Computed values

Cd2ZnSeTe2 in Cmc21, no. 36, (010) slab, 3.8 Å thin film
functional: sX-LDA
computed direct gap Eg,dir: 2.424 eV

Cs2PoI6 in Fm-3m, no. 225, (111) slab, 6.8 Å thin film
functional: TM
computed direct gap Eg,dir: 2.091 eV